{"compound": "Mn3 Sb1", "system": "(111)-cut slab, about 9 Å thick", "method": "HSE06", "net moment [μB per atom]": 2.83}
{"compound": "Co2 Se3", "system": "(0001)-cut slab, about 10 Å thick, with Mn for the outermost Co", "method": "r2SCAN", "net moment [μB per atom]": 0.40}
{"compound": "Cl3 Mn1 Tl1(010) surface", "space_group": "Pnma", "system": "7.5 Å film", "method": "optPBE-vdW", "net moment [μB per atom]": 1.00}
{"compound": "Ga1 Mn1 Ni3", "system": "(110)-cut slab, about 8 Å thick (on the ordered crystal's own axes), with Pt for the outermost Ni", "method": "HSE06", "remark": "doubtful: the cells may differ in a second way, such as a distortion that only some of them made, so their differences needn't come from the stated change", "net moment [μB per atom]": 1.20}
{"compound": "Co2 Cu5", "space_group": "Immm", "method": "PBEsol", "net moment [μB per atom]": 0.43}
{"compound": "corundum-type V2O3", "method": "AM05", "net moment [μB per atom]": 0.49}
{"compound": "Au2 Co1 Zn5", "system": "(100)-cut slab, about 8 Å thick (on the ordered crystal's own axes), with Ag for the outermost Au", "method": "HSE06", "net moment [μB per atom]": 0.17}
{"compound": "Co1 O6 Te2 Zn1", "space_group": "P21/c", "method": "r2SCAN", "net moment [μB per atom]": 0.30}